Computed values

Task: estimate the r²SCAN on r²SCAN+rVV10 geometries result for the reaction Ta-O + HCl → Ta-Cl + H-O of one molecule with one Ta-O bond in amorphous Ta2O5 (at one 1.89 Å bond picked for a low transition state, with the attacked Ta bonded to 5 O, and the leaving O to 2 Ta at an angle of 160° to the bond) (remark: barely checked against measurements; a learned potential made the glass; probably about 0.2 eV too low, to judge by coupled cluster on molecules; the search is unsure in glasses with a metal; the attacked bond doesn't fully break; a higher saddle may lie on the way).
Answer: ΔE‡ (relative to the separated gas molecule and glass) 0.66 eV and ETS − E(lowest state of the molecule beside the bond) 0.24 eV